Simulation summary

Lu_{Sc} in hexagonal Cd3Sc in P63/mmc (1-in-6 replacement) was studied in DFT (PBEsol), where its lattice constant a equals 6.301 Å, its lattice constant c equals 4.818 Å, its mean distance from the doped site to its 12 nearest neighbours equals 3.115 Å and its change in volume per atom equals 1.011 %.
Within DFT (PBEsol), C_{P} (next to 3 Al and 1 Ga) in trigonal AlGaP2 in P3m1 (1-in-18 replacement) is found to have a lattice constant a of 3.809 Å, a lattice constant c of 6.268 Å, a mean distance from the doped site to its 4 nearest neighbours of 1.996 Å and a change in volume per atom of -2.974 %.
tetragonal NbTaTiC3 in I4mm was studied in DFT (PBE), where its lattice constant a equals 3.139 Å, its lattice constant c equals 13.29 Å, its density equals 9.071 g/cm³, its mean distance to the nearest neighbour equals 2.179 Å and its shortest distance between two atoms equals 2.168 Å.
Br_{I} (3-fold site) in orthorhombic SrI2 in Pnma (1-in-16 replacement) was studied in DFT (PBE), where its lattice constant a equals 12.59 Å, its lattice constant b equals 5.012 Å, its lattice constant c equals 8.470 Å, its mean distance from the doped site to its 3 nearest neighbours equals 3.136 Å and its change in volume per atom equals -0.850 %.
Si_{Ga} in GaN (25% Si-doped) was studied in DFT (PBEsol), where its lattice constant a equals 3.165 Å, its lattice constant c equals 5.151 Å, its mean distance from the doped site to its 4 nearest neighbours equals 1.863 Å and its change in volume per atom equals -1.636 %.
Within PBE+D3(BJ), orthorhombic VInSe4 in Pmn21 is found to have a lattice constant a of 3.465 Å, a lattice constant b of 6.749 Å, a lattice constant c of 11.30 Å, a density of 6.054 g/cm³, a mean distance to the nearest neighbour of 2.512 Å and a mean spacing of the layers of 5.648 Å.
Within DFT (PBEsol), tetragonal ZnNiCaP2 in I-4m2 is found to have a lattice constant a of 3.860 Å and a lattice constant c of 10.37 Å.
Fe3Co2 in Fmmm was studied in DFT (PBEsol), where its lattice constant a equals 2.793 Å, its lattice constant b equals 3.977 Å, its lattice constant c equals 19.76 Å, its density equals 8.636 g/cm³, its mean distance to the nearest neighbour equals 2.415 Å and its shortest distance between two atoms equals 2.414 Å.
Within DFT (PBE), a vanadium substitutional on Si (site 1 of 2) in tetragonal BiSi2NbO8 in I-4m2 (1-in-6 replacement) is found to have a lattice constant a of 6.928 Å, a lattice constant c of 6.050 Å, a mean distance from the doped site to its 4 nearest neighbours of 1.746 Å and a change in volume per atom of 1.993 %.
Within DFT (PBEsol), Mg3ZnTe4 in R3m is found to have a lattice constant a of 17.96 Å and a lattice constant c of 11.00 Å.
Within PBE+D3(BJ), Bi_{Sn} in trigonal SnHfS2Se2 in P3m1 (1-in-4 replacement) is found to have a lattice constant a of 3.730 Å, a lattice constant c of 11.90 Å, a mean distance from the doped site to its 6 nearest neighbours of 2.763 Å and a change in volume per atom of 1.659 %.
Within PBE+D3(BJ), P_{S} (site 3 of 7) in trigonal Sn3Hf2S7Se3 in P3m1 (14.3% P-doped) is found to have a lattice constant a of 3.676 Å, a lattice constant c of 29.07 Å, a mean distance from the doped site to its 3 nearest neighbours of 2.612 Å and a change in volume per atom of -1.495 %.